Crystal	Symmetry	System	Theory	Result
CrCdTlBr6	P312, No. 149	fixed TlCdCrCl6 cell	HSE06 hybrid DFT	largest atomic spin magnetic moment 3.009 Bohr magnetons
BAl3P3As	P3m1, No. 156	-	MACE-MPA-0 (machine-learned potential)	elastic stiffness c44 30.95 GPa; Poisson's ratio (Voigt–Reuss–Hill average) 0.332; empirical-model Hv 4.988 GPa; aggregate compressional wave velocity VP 6.838 km s⁻¹; vt (polycrystal) 3.427 km s⁻¹; Debye temperature ΘD from the average sound velocity 427.7 K
Ni4PtMn	Cmmm, No. 65	-	PET-OMat-S (machine-learned potential)	minimum optical phonon frequency ω_min at the Γ point (imaginary modes negative) 135.0 cm⁻¹
Os3Ge	Pm-3m, No. 221	-	PBEsol+SOC	density of states within about 0.2 eV of the Fermi energy 1.543 states/eV per atom; largest atomic spin magnetic moment 0.143 Bohr magnetons; largest single-atom μ_orb (magnitude) 0.047 Bohr magnetons
Ag3Cd	P6_3/mmc, No. 194	(0001) in-plane biaxial strain of +1.5%	CHGNet 0.3.0 (machine-learned potential)	ΔE vs. the undeformed cell 1.847 meV/atom; mean in-plane normal stress in the tension-positive convention 1.030 GPa
AgAu6Nb	C2/m, No. 12	-	GGA-PBEsol	mean atomic volume 16.9 Å^3/atom
MoWZr2S8	Pmm2, No. 25	-	rev-vdW-DF2	mean atomic volume 19.8 Å^3/atom
CrGaInScO6	R3, No. 146	-	PET-OMat-S (machine-learned potential)	mean atomic volume 11.4 Å^3/atom
La4PtO8	Cmmm	at 1.5 GPa	r2SCAN+D3(BJ)-ATM	electron band mass 0.59 m₀
InNbTaC	P-3m1, No. 164	-	GGA-PBEsol	density of states within about 0.2 eV of the Fermi energy 0.420 states/eV per atom; GH 109.2 GPa; Hill Young's modulus EH 272.4 GPa; elastic stiffness c11 321.3 GPa; elastic stiffness c12 88.34 GPa; elastic stiffness c13 125.7 GPa
Sn2GeSSe5	P3m1, No. 156	-	r2SCAN+rVV10	mean atomic volume 24.6 Å^3/atom
Zn2SrK2S4	C2/m, No. 12	-	GGA-PBEsol	⟨dNN⟩ (K site, 14-fold coordination) 3.578 angstrom